First-principles data

Q: What does PBEsol+U+V (each end's U and V by linear response) give for Li₄O₁₆Sn₃V₅ in No. 1?
A: The mean voltage for removing all the Li, by PBEsol+U+V is 3.74 V.